{"compound": "Si self-diffusion along the Σ5 (310)[001] symmetric tilt grain boundary in diamond-cubic Si", "system": "charge state q = 0", "method": "GGA-PBEsol", "remark": "not checked against measurements", "Si self-interstitial formation energy [eV]": 2.22}